zinc-blende InP, nitrogen-for-phosphorus substitution adjacent to a magnesium-for-indium substitution, charge -1, C3v symmetry
functional: HSE06 at r2SCAN's lattice
length of the Mg–N bond at the defect center in a supercell of 64 lattice sites with single-k-point sampling: 2.143 Å